Simulation summary

- 2-electron reduction of [AuCl2(H2O)2]⁺ to [AuCl2]⁻ and 2 H2O in aqueous solution: ωB97M-V/SMD//B3LYP-D4 with 12 explicit outer waters plus a DLPNO-CCSD(T) correction found without them (remark: the method's mean absolute error on like measurements is 0.09 V) standard reduction potential E° versus the standard hydrogen electrode 1.35 V
- gas-phase ligand exchange MoH2Cp2 + AlCl3 → MoHCp2Cl + AlHCl2: transition-state theory with Eckart tunneling on ωB97M-V//ωB97X-D3(BJ) (remark: not checked against measurements; the pair may be trapped as a complex) log10 k at 100 °C (high-pressure limit, k in cm³ molecule⁻¹ s⁻¹) -20.8, log10 k at 200 °C (high-pressure limit, k in cm³ molecule⁻¹ s⁻¹) -18.5, log10 k at 300 °C (high-pressure limit, k in cm³ molecule⁻¹ s⁻¹) -17.7, log10 k at 400 °C (high-pressure limit, k in cm³ molecule⁻¹ s⁻¹) -17.3
- substrate-free Hf0.5Zr0.5O2 film with a thickness of 8 cation layers, cut parallel to the (110) plane of the polar Pca21 crystal, polar axis c, Hf and Zr in alternate planes, in-plane lattice relaxed, with areas as cut, bare: r2SCAN+rVV10 (remark: not checked against measurements) cation-plane spacing d(1–2), numbered from the outermost plane, mean of top and bottom 1.284 Å, cation-plane spacing d(2–3), numbered from the outermost plane, mean of top and bottom 2.229 Å, cation-plane spacing d(3–4), numbered from the outermost plane, mean of top and bottom 1.477 Å, cation-plane spacing d(4–5), numbered from the outermost plane, mean of top and bottom 2.130 Å
- CaPb (space group P4/mmm), r2SCAN structure: HSE06 + Boltzmann transport with a constant mean free path (remark: the same calculation in r2SCAN missed its lab check; the lattice has imaginary phonons at 295 K in one or more functionals; the mean Hall coefficient's sign depends on the scattering that is assumed; so anisotropic that a polycrystal's value can lie far from the mean) initial slope dρ_H/dB of the ordinary Hall resistivity for B ∥ a at 295 K (negative if electron-like) 2.74 ×10⁻¹⁰ m³/C, low-field ordinary Hall coefficient R_H at 295 K for B ∥ c -0.858 ×10⁻¹⁰ m³/C, ordinary ⟨R_H⟩ (295 K, B → 0, orientation average) 1.54 ×10⁻¹⁰ m³/C
- gaseous RuCl2Br2⁻, quartet, anion of: dibromodichlororuthenium: ωB97M-V//ωB97X-D3(BJ) sextet–quartet electronic energy gap, E(sextet) − E(quartet) 0.15 eV, E_elec(S = 1/2) − E_elec(S = 3/2) 0.30 eV
- reaction [Pb(H2O)6]²⁺ + C6H5O7³⁻ ⇌ [Pb(C6H5O7)(H2O)2]⁻ + 4 H2O in aqueous solution, ligand, in any protonation state: citrate: ωB97M-V/C-PCM//B3LYP-D4 with no outer waters (remark: the same calculation in ωB97M-V/SMD missed its lab check) log K for binding at 25 °C 31.6
- monoclinic HfO2 (space group P21/c), interstitial Fe, charge -1, spin 1/2, about C1 symmetry: DD-PBE0 on HSE06 geometries net spin magnetization summed over all Fe sites 1.53 electrons, net spin magnetization summed over all Hf sites -0.41 electrons, net spin magnetization summed over all O sites -0.12 electrons
- Co at the Σ13 (510)[001] symmetric tilt grain boundary in fcc Cu, one solute atom per 0.98 nm²: r2SCAN meta-GGA (remark: not checked against measurements) surface segregation energy from a substitutional site in bulk Cu, solute left at its as-cleaved site (negative if bound) 0.10 eV
- Ti (space group P63/mmc), randomly placed Si atoms on Ti sites, 12.0 per 100 lattice sites, atoms at rest, averaged over directions: r2SCAN + Kubo-Greenwood on PBEsol geometries (remark: not checked against measurements) electrical resistivity in the T → 0 limit 161 μΩ·cm, ratio of residual resistivity ρ_0 to defect content 13 μΩ cm per % of sites
- amorphous Al2O3 with 7.2 OH/nm², reaction BuPO3H2 → O2P(OH)Bu* + H* (by O-H scission; BuPO3H2 = butylphosphonic acid), 1.11 nm² cell, gas at 10 Pa: transition-state theory on rev-vdW-DF2//r2SCAN+rVV10 (remark: this method missed its lab check on sticking probabilities; one patch of a glass that a learned potential made; other bonds change too; the slab has a lower form; with estimated vibrations) log10(k/s⁻¹) from the adsorbed state at 250 °C 7.1
- amorphous Ga-Zn-O with Ga:Zn = 1:5, Ga atom (with a share of the trapped electrons; neighbours O at 1.82, 1.88 and 1.89 Å; nearest metal Ga at 2.59 Å; 1.58 Å from the defect) at an O vacancy (charge 0; the missing O was bonded to 2 Ga and 1 Zn; nearest metals Ga at 1.4 Å, Ga at 1.6 Å, Zn at 1.7 Å, Zn at 3.3 Å and Zn at 3.4 Å): r2SCAN ΔSCF (remark: not checked against measurements; a learned potential made the glass) Ga 2p binding energy relative to the average for gallium in the defect-free film 0.06 eV
- amorphous SiO2 with 4.1 OH per nm², reaction O-[C2H6ClSi]* + MoO2Cl2 → O-MoOCl2(O[C2H6ClSi])* at a full inhibitor layer of dichlorodimethylsilane (bound by SiMe2Cl2 + H* → SiC2H6Cl* + HCl; 2.8 per nm²), 1.45 nm² cell, gas at 10 Pa: transition-state theory on ωB97M-V//r2SCAN+rVV10 (remark: not checked against measurements; one patch of a glass that a learned potential made; the product can fall back, so it assumes a further step that takes 1 s; the slab has a lower form; with estimated vibrations) log10 of the net turnover frequency in s⁻¹ at 250 °C, neglecting competing reactions -12.5, log10 of the net turnover frequency in s⁻¹ at 400 °C, neglecting competing reactions -12.0, log10 of the net turnover frequency in s⁻¹ at 550 °C, neglecting competing reactions -12.4